DFT results

Q: What does SevenNet-l3i5 (machine-learned potential) give for VPd2Cu intermetallic in P4/mmm?
A: The bulk elastic modulus is 138 GPa.

Task: estimate the PET-OMat-S (machine-learned potential) result for Nb5Ru in P4/mmm.
Answer: bulk elastic modulus 192 GPa

Task: estimate the PBEsol result for SnPbSi2O8 in Cmm2.
Answer: bulk elastic modulus 208 GPa

Q: What does r2SCAN give for Hf3C2N in I4/mmm?
A: The bulk elastic modulus is 267 GPa.

Q: What does PET-OMAD-S (machine-learned potential) give for ordered Ga1.5Al0.5AsBi in Cmm2?
A: The bulk elastic modulus is 50 GPa.

Q: What does PET-MAD-S 1.6 (machine-learned potential) give for ordered BeCdSe0.5Te1.5 in Amm2?
A: The bulk elastic modulus is 50 GPa.

Q: What does r2SCAN give for MgMoIr2 in P4/mmm?
A: The bulk elastic modulus is 210 GPa.

Task: estimate the PET-MAD-S 1.6 (machine-learned potential) result for VTa2Si2C5 in P3m1.
Answer: bulk elastic modulus 217 GPa

Q: What does rVV10 give for Y2H2ClI3 in P3m1?
A: The bulk elastic modulus is 30 GPa.

Q: What does HISS give for Ca4Ni intermetallic in Pm-3m?
A: The bulk elastic modulus is 24 GPa.

Task: estimate the HSE12s result for Cr3MoRu2 intermetallic in R-3m.
Answer: bulk elastic modulus 298 GPa

Task: estimate the PBEsol result for NbIr2Ga intermetallic in I4/mmm.
Answer: bulk elastic modulus 269 GPa